| Formula | Symmetry | System | Functional | Remark | Result |
|---|---|---|---|---|---|
| Zn3(BO3)2 | R-3c | (10-14) surface | r2SCAN | perhaps lowered by a distortion | surface energy 0.52 J m-2 |
| trigonal Pt3SbP5 | P3, no. 143 | - | HSE06 | - | net magnetic moment μ 0.00 μB/atom |
| (001) monoclinic TlV8Se14S2 surface | P2/m, no. 10 | - | r2SCAN | - | adsorption energy E_ads of H at the r2SCAN level -0.18 eV; energy of adsorption of OH (r²SCAN meta-GGA) 0.96 eV; ΔE(H*) − ΔE(OH*) computed with r2SCAN -1.14 eV |
| Fe4BeSbAs | P4/mbm | - | r2SCAN | - | site magnetic moment (max.) 2.63 Bohr magnetons; Js 1.21 T; magnitude of the spin polarisation P at the Fermi energy 41 %; energetic preference for ferromagnetism over the lowest-lying alternative ordering 13 meV per magnetic atom |